(001)-oriented FeGeAsO surface (P4/nmm), Fe2O2-terminated, with As beneath by r2SCAN+rVV10 -> work function 3.88 eV
LiGaSi2O6 (C2/c), missing Li atom by HSE06 (remark: further charges may be stable; The perfect crystal gains by a distortion that a defect or a carrier set off in another calculation, so it is probably unstable at 0 K, and these numbers are for the undistorted form) -> transition level above valence band (0/-1) 0.82 eV, transition level below conduction band (0/-1) 5.70 eV
(101)-oriented MgHg3Se4 surface (I-42m), terminated by a half layer of Hg, with Se and Hg beneath by r2SCAN+rVV10 -> outer atoms move out from slab middle (Hg) -1.17 Å
(101)-oriented MgZr2Ti surface (P4/mmm), terminated by a half layer of Ti, with Zr beneath by r2SCAN -> work function 3.62 eV
(110)-oriented Zn4P6ON12 surface (I-43m), terminated by a half layer of P, with 2 N, Zn and P2N3 beneath by r2SCAN -> surface energy 2.53 J/m2
(10-11)-oriented Ba2H3Br surface (P-3m1), terminated by a half layer of H, with H and Ba beneath by r2SCAN -> tensile surface stress averaged over directions 0.2 N/m
sinoite (Si2N2O), B substituting for Si adjacent to B substituting for Si by r2SCAN (remark: the host may rearrange around B_Si–B_Si(0)) -> binding energy (positive if they attract) (B_Si(0) + B_Si(0) → B_Si–B_Si(0)) 0.79 eV
half-Heusler LaPdBi, missing La atom, at the chemical potential limit most favorable to the defect by r2SCAN+rVV10 with HSE06 band edges -> formation energy with Fermi level in mid gap 2.13 eV